First-principles data

1. Hf2VFe5B2 (P4/mbm): r²SCAN resistivity times mean free path along worst axis 30.1 ×10⁻¹⁶ Ω m², spin polarisation of current -5 %
2. Y5AuZn4 (P4/mmm): r²SCAN mean Bader charge (Y) 1.54 e, mean Bader charge (Au) -1.85 e, mean Bader charge (Zn) -1.46 e
3. Rb2NpPuSe4 (P2/m): r²SCAN+rVV10 magnetic moment 1.12 μB/atom
4. Mg5RhIn2 (I4/mmm): r²SCAN unscreened plasma energy of free electrons 6.42 eV, least unscreened plasma energy over polarisations 6.20 eV, lowest plasmon 12.44 eV, plasmonic quality −ε1/ε2 at 633 nm 1.1, sunlight absorbed by an opaque piece 23 %, daylight through a 10 nm film 22 %
5. C7H6FNO (P21/c): r²SCAN+rVV10 elastic constant (C46) 1.9 GPa
6. YbFeF6 (R-3): r²SCAN+U electron density of states mass 19 m_e, effective density of conduction states at 300 K 2e+21 per cm³, distance to the conduction bottom of the other spin 1.78 eV, hole mass 17 m_e, hole density of states mass 20 m_e, effective density of valence states at 300 K 2.2e+21 per cm³
7. Ag2CoCl4 (I-42m): HSE06 sizes of the largest moments within atomic spheres (Co) 2.62 μB
8. Ba3Sr2Pt (Immm): r²SCAN log moment slope with log volume 0.80, hydrostatic bulk modulus 13.1 GPa
9. Ti6Ni7Zn16 (Fm-3m): r²SCAN states at the Fermi level per eV per atom of its element (Ti 3d) 1.22, states at the Fermi level per eV per atom of its element (Ni 3d) 0.55, states at the Fermi level per eV per atom of its element (Zn 3d) 0.014
10. BaIrAuGa2 (P4/mmm): r²SCAN permittivity at 633 nm (ε1) 14, permittivity at 633 nm (ε2) 10
11. Rb5AuP2 (P63/mmc): r²SCAN+rVV10 theoretical band gap 0.47 eV
12. Ba2Pd3PtSb4 (P-4m2): r²SCAN interband ε2 (0.5 eV) 56, interband ε2 (0.75 eV) 38, interband ε2 (1 eV) 28, interband ε2 (1.25 eV) 19, interband ε2 (1.5 eV) 11, interband ε2 (2 eV) 8.6
13. triclinic FeVO4 (P-1): r²SCAN+U elastic constant (C44) 49.7 GPa, elastic constant (C55) 34.7 GPa, elastic constant (C66) 41.1 GPa, elastic constant (C14) 4.6 GPa, elastic constant (C15) 9.7 GPa, elastic constant (C16) 9.7 GPa
14. Ga12Al6Ge (R-3): r²SCAN resistivity times mean free path along worst axis 11.4 ×10⁻¹⁶ Ω m²
15. Sr3Al2O6 (I4/mmm): r²SCAN gap slope with pressure 27.7 meV/GPa, theoretical gap slope with log volume -3.69 eV, theoretical least direct gap slope with log volume 0.24 eV, hydrostatic bulk modulus 133 GPa
16. Mg8Ag2Sn (C2/m): r²SCAN unscreened plasma energy of free electrons 5.32 eV, least unscreened plasma energy over polarisations 4.88 eV, lowest plasmon 10.79 eV, plasmonic quality −ε1/ε2 at 633 nm 1.3, sunlight absorbed by an opaque piece 20 %, daylight through a 10 nm film 20 %
17. Sr4LaCo5O15 (C2): r²SCAN+U formation energy -2.02 eV/atom
18. La3MgNi3 (Cmcm): r²SCAN electrons per atom (filled shells, La 5d) 2.5, band centre from the Fermi level (filled shells, La 5d) -1.89 eV, electrons per atom (filled shells, La 4f) 0.2, band centre from the Fermi level (filled shells, La 4f) -1.50 eV, electrons per atom (filled shells, Ni 3d) 8.9, band centre from the Fermi level (filled shells, Ni 3d) -1.80 eV
19. ScHf2Ir9 (P4/mmm): r²SCAN permittivity at 633 nm (ε1) -1.6, permittivity at 633 nm (ε2) 25
20. CeZrN2Te (P21/m): r²SCAN mean Bader charge (Ce) 1.99 e, mean Bader charge (Zr) 2.26 e, mean Bader charge (N) -1.57 e, mean Bader charge (Te) -1.12 e
21. La2MgPd (P4/mmm): r²SCAN absorption of a small sphere in water (400 to 700 nm) 21 μm²/μm³, absorption of a small sphere in water (700 to 1350 nm) 6.8 μm²/μm³
22. Nb6AlTe (Pm-3): r²SCAN wavelength (dip in reflectance) 540 nm, reflectance (dip in reflectance) 54 %
23. CsNa2TaO4 (I-42m): r²SCAN + spin-orbit coupling valence spin splitting 0.00 meV, conduction spin splitting 0.00 meV
24. Sc2RhGe2 (P4/mbm): r²SCAN states at the Fermi level per eV per atom of its element (Sc 3d) 0.80, states at the Fermi level per eV per atom of its element (Rh 4d) 0.38, states at the Fermi level per eV per atom of its element (Ge 4s) 0.019, states at the Fermi level per eV per atom of its element (Ge 4p) 0.13